Simulation summary

| compound | symmetry | theory | result |
|---|---|---|---|
| orthorhombic Rh3Te2 | Cmcm | DFT (r2SCAN) | mean Bader charge (Rh) -0.19 e; mean Bader charge (Te) 0.28 e |
| tetragonal TaNb2Ir3 | P4/mmm | DFT (r2SCAN) | interband ε2 (0.5 eV) 44; interband ε2 (0.75 eV) 24; interband ε2 (1 eV) 15; interband ε2 (1.25 eV) 6.6; interband ε2 (1.5 eV) 5.9; interband ε2 (2 eV) 21 |
| Pt9CuIn2 | P4/mmm | DFT (r2SCAN) | energy of formation -0.3 eV/atom |
| monoclinic Na3Cr2TiTe6 | C2/m | r²SCAN+rVV10 | electron mass (at 5° from c) 2.2 m_e; electron mass (across that direction) 1.2 m_e |
| Y4Fe3B6 | C2/m | DFT (r2SCAN) | mean Bader charge (Y) 1.38 e; mean Bader charge (Fe) -0.53 e; mean Bader charge (B) -0.66 e |
| orthorhombic Cs2Ga2As2O7 | Imm2 | r²SCAN + SOC | valence spin splitting 1 meV; valence spin splitting coefficient α 0.05 eV Å; conduction spin splitting 0.00 meV |
| tetragonal BaPbSnBr6 | P4_2nm | r²SCAN+rVV10 | mean Bader charge (Ba) 1.57 e; mean Bader charge (Pb) 1.23 e; mean Bader charge (Sn) 1.24 e; mean Bader charge (Br) -0.67 e |
| orthorhombic ZrAuZnGa | Pmmm | DFT (r2SCAN) | reflectance (450 nm) 46 %; reflectance (550 nm) 45 %; reflectance (633 nm) 46 %; reflectance (650 nm) 47 % |
| monoclinic Ca3Pt3Al8 | C2/m | DFT (r2SCAN) | permittivity at 633 nm (ε1) -3.9; permittivity at 633 nm (ε2) 22 |
| tetragonal NaBiWMoO8 | I-4 | DFT (r2SCAN) | quadrupole coupling size (Mo) 5.20 MHz; highest NQR line (Mo) 1.56 MHz |
| rhombohedral LiPb2MnO6 | R3 | DFT (r2SCAN) | sizes of spin moments (with spin-orbit coupling, Mn) 2.34 μB; net spin moment (with spin-orbit coupling) 2.20 μB per formula unit |
| YSc2Ir | Pnma | DFT (r2SCAN) | plasma frequency 1.76 eV; rms Fermi velocity 1.79 ×10⁵ m/s; resistivity times mean free path 32.1 ×10⁻¹⁶ Ω m²; lowest plasma frequency 1.71 eV; highest plasma frequency 1.79 eV; resistivity times mean free path along best axis 31.7 ×10⁻¹⁶ Ω m² |